{"compound": "TiGe2O6", "space_group": "C2", "system": "(001) surface, 11.6 Å film", "method": "LDA", "remark": "doubtful: the cells may differ in a second way, such as a distortion that only some of them made, so their differences needn't come from the stated change", "calculated lowest direct bandgap [eV]": 3.346}